{"compound": "CoNa2O8SrV2", "space_group": "P2_1/c", "method": "r²SCAN+U", "valence-band effective DOS at 300 K [cm^-3]": 7.4e+20, "spacing between the uppermost valence band and the next one of like spin [eV]": 0.00, "energy offset to the valence-band maximum of the other spin channel [eV]": 0.17}
{"compound": "sodium neptunium zirconium sulfide (Na3Np3ZrS8)", "space_group": "R-3m", "method": "r2SCAN", "valence-band effective DOS at 300 K [cm^-3]": 1.1e+20, "spacing between the uppermost valence band and the next one of like spin [eV]": 0.00, "energy offset to the valence-band maximum of the other spin channel [eV]": 2.08}
{"compound": "manganese chromium oxide (Mn13Cr3O32)", "space_group": "C2/m", "method": "r²SCAN+U", "valence-band effective DOS at 300 K [cm^-3]": 2.1e+20, "spacing between the uppermost valence band and the next one of like spin [eV]": 0.03, "energy offset to the valence-band maximum of the other spin channel [eV]": 0.76}
{"compound": "rubidium cobalt fluoride (Rb2CoF6)", "space_group": "Fm-3m", "method": "r²SCAN+U", "valence-band effective DOS at 300 K [cm^-3]": 3e+21, "spacing between the uppermost valence band and the next one of like spin [eV]": 0.00, "energy offset to the valence-band maximum of the other spin channel [eV]": 0.43}
{"compound": "(NH4)2Be2NiF8·6H2O", "space_group": "P2_1/c", "method": "r²SCAN+U+rVV10", "valence-band effective DOS at 300 K [cm^-3]": 7.9e+20, "spacing between the uppermost valence band and the next one of like spin [eV]": 0.00, "energy offset to the valence-band maximum of the other spin channel [eV]": 0.37}
{"compound": "strontium protactinium chloride (SrPaCl6)", "space_group": "C2/m", "method": "r²SCAN+rVV10", "valence-band effective DOS at 300 K [cm^-3]": 2.5e+21, "spacing between the uppermost valence band and the next one of like spin [eV]": 2.95, "energy offset to the valence-band maximum of the other spin channel [eV]": 2.97}
{"compound": "Y3VO6", "space_group": "R-3", "method": "r²SCAN+U", "valence-band effective DOS at 300 K [cm^-3]": 1.2e+21, "spacing between the uppermost valence band and the next one of like spin [eV]": 0.00, "energy offset to the valence-band maximum of the other spin channel [eV]": 2.19}
{"compound": "CeCl2O2Sm", "space_group": "P4mm", "method": "r²SCAN+U", "valence-band effective DOS at 300 K [cm^-3]": 9.1e+20, "spacing between the uppermost valence band and the next one of like spin [eV]": 2.83, "energy offset to the valence-band maximum of the other spin channel [eV]": 2.83}
{"compound": "cesium rubidium manganese fluoride (Cs2RbMnF6)", "space_group": "I4/m", "method": "r²SCAN+U", "valence-band effective DOS at 300 K [cm^-3]": 5.8e+20, "spacing between the uppermost valence band and the next one of like spin [eV]": 1.79, "energy offset to the valence-band maximum of the other spin channel [eV]": 2.25}
{"compound": "chromium oxide (Cr3O8)", "space_group": "Pnnm", "method": "r²SCAN+U", "valence-band effective DOS at 300 K [cm^-3]": 7.9e+19, "spacing between the uppermost valence band and the next one of like spin [eV]": 0.00, "energy offset to the valence-band maximum of the other spin channel [eV]": 0.59}
{"compound": "TaV(PO4)3", "space_group": "R3c", "method": "r²SCAN+U", "valence-band effective DOS at 300 K [cm^-3]": 1.2e+20, "spacing between the uppermost valence band and the next one of like spin [eV]": 0.10, "energy offset to the valence-band maximum of the other spin channel [eV]": 1.12}
{"compound": "C14H32Gd2O28", "space_group": "P-1", "method": "r²SCAN+rVV10", "valence-band effective DOS at 300 K [cm^-3]": 6.2e+20, "spacing between the uppermost valence band and the next one of like spin [eV]": 0.00, "energy offset to the valence-band maximum of the other spin channel [eV]": 0.01}
{"compound": "Fe3O13P3Pb", "space_group": "P2_1/m", "method": "r²SCAN+U", "valence-band effective DOS at 300 K [cm^-3]": 1.4e+20, "spacing between the uppermost valence band and the next one of like spin [eV]": 0.00, "energy offset to the valence-band maximum of the other spin channel [eV]": 0.11}
{"compound": "K2Ni(H2P2O7)2·2H2O", "space_group": "P-1", "method": "r²SCAN+U", "valence-band effective DOS at 300 K [cm^-3]": 6.7e+20, "spacing between the uppermost valence band and the next one of like spin [eV]": 0.06, "energy offset to the valence-band maximum of the other spin channel [eV]": 0.02}
{"compound": "plutonyl sulfate", "space_group": "P2_1/c", "method": "r2SCAN", "valence-band effective DOS at 300 K [cm^-3]": 8.5e+20, "spacing between the uppermost valence band and the next one of like spin [eV]": 0.00, "energy offset to the valence-band maximum of the other spin channel [eV]": 0.09}
{"compound": "gadolinium vanadium oxide (Gd5V2O12)", "space_group": "C2", "method": "r²SCAN+U", "valence-band effective DOS at 300 K [cm^-3]": 1.9e+20, "spacing between the uppermost valence band and the next one of like spin [eV]": 1.00, "energy offset to the valence-band maximum of the other spin channel [eV]": 1.03}